DFT results

Formula & Space group & Functional & Remark & Enthalpy of mixing ΔH$_{mix}$ from the Fm-3m end members NiSi$_2$ and PdSi$_2$ [meV/atom] \\
\hline
NiPdSi$_4$ & P4/mmm & LDA & doubtful: the cell and its end members may not have kept one structure & 14.85 \\
NiPd$_3$Si$_8$ & Pm-3m & PBEsol & doubtful & 8.697 \\